Q: What does LAK on r2SCAN geometries give for F-43m InAs with [Y_In] = 1.1×10²¹ cm⁻³ (6.25% of In sites) (periodically arranged neutral impurities, cell dimensions from r2SCAN+rVV10 for the undoped crystal, no spin-orbit interaction) (remark: not checked against measurements)?
A: The mean energy of the lowest Y d level in the conduction band (above the valence band edge) is 2.53 eV, the bottom of the lowest Y d level in the conduction band (above the valence band edge) is 2.14 eV, the top of the lowest Y d level in the conduction band (above the valence band edge) is 3.08 eV, the filling of the lowest Y d level in the conduction band is 0.0 % and the share on Y of the lowest Y d level in the conduction band is 38 %.